{"formula": "cubic W3Pt", "sg": "Pm-3n", "xc": "PET-OMat-S (machine-learned potential)", "longitudinal sound velocity v_l (polycrystalline) [km s⁻¹]": 4.420, "shear sound speed (polycrystalline) [km s⁻¹]": 1.923, "elastic Debye temperature θ_D [K]": 256.5}
{"formula": "monoclinic Bi2YS4Cl", "sg": "C2/m", "case": "using the Bi2InS4Cl cell parameters", "xc": "r2SCAN", "B_0 [GPa]": 31}